First-principles data

- HfTiTe2 in P-62m: LDA density of electronic states g(E) within roughly 0.4 eV on either side of the Fermi level 0.434 states/eV per atom